DFT results

Q: What does r2SCAN+U give for NaMnScF6 (space group P4_2nm, tetragonal)?
A: The effective density of valence states at 300 K is 1.3e+21 per cm³, the distance to the next valence band of its spin is 0.00 eV and the distance to the valence top of the other spin is 2.73 eV.

Task: estimate the r²SCAN result for Cs3GdV2O8 (space group P-3m1, trigonal).
Answer: effective density of valence states at 300 K 3.2e+20 per cm³, distance to the next valence band of its spin 0.00 eV and distance to the valence top of the other spin 0.06 eV